Simulation summary

When Mg3Pd2In4 (C2/m) is calculated with r2SCAN, the hyperbolic bandwidth is 0.00 eV and the mean interband ε″ (800–2500 nm) is 43.